At the r2SCAN level, RbC (rubidium carbide) in P-62m (fixed CsC cell) (remark: without LO-TO splitting) shows a highest phonon wavenumber at q = 0 (without LO–TO splitting) of 1851 1/cm.

At the PBEsol level, SrMgTi2SnO8 in Cm shows a compression modulus of 125 GPa.

Measurements on LuNi4In (F-43m) find a = 6.997 Å (MgCu4Sn type). At the r2SCAN level, the Lu-Ni-In compound LuNi4In in F-43m shows a theoretical density of 10.51 g/cm³, a mean distance to the closest neighbouring atom of 2.577 angstrom, a lattice parameter along the a axis of 6.921 angstrom and a mean distance between the nickel site and the 6 closest atoms of 2.447 angstrom.

According to r2SCAN, Ca2SSe in R-3m (under biaxial strain of +0.75% in the (0001) plane) has an average volume per atom of 24.9 A^3/atom.

According to HSE06, TiGaSi (titanium gallium silicide) in Cmcm (under biaxial strain of -1.2% in the (001) plane) has a theoretical Eg of 0.00 eV.

At the r2SCAN level, the La-Ag-Ga compound LaAgGa2 in R-3m shows a theoretical density of 7.110 g/cm³, a mean distance to the closest neighbouring atom of 2.786 angstrom, a lattice parameter along the a axis of 4.400 angstrom, a cell parameter along the c axis of 16.14 angstrom and a mean distance between the silver site and the 6 closest atoms of 2.652 angstrom.

As measured, unstrained PtGe2 (Pnnm) has a band gap of 0 eV (metallic, no gap). At the rev-vdW-DF2 level, platinum digermanide in Fm-3m (fixed PtSn2 cell) shows a theoretical Eg of 0.00 eV.

At the PET-OMAD-S (machine-learned potential) level, TiSi3C4 in Amm2 (remark: without LO-TO splitting) shows a highest phonon wavenumber at q = 0 (without LO–TO splitting) of 802 1/cm.

At the GW (G₀W₀@r2SCAN) level, Ag2ZrF6 (silver zirconium fluoride) in P-31m shows a theoretical Eg of 5.55 eV.

At the r2SCAN level, MgZn4S4Se in R3m shows an E_form of -1.09 eV/atom.

According to HSE06, the Y-Ag-Cu compound Y2AgCu in P4/mmm has a theoretical Eg of 0.00 eV.

At the r2SCAN level, CaAl2C2 (calcium aluminum carbide) in P-3m1 (P = 4 GPa) shows an average volume per atom of 12.6 A^3/atom.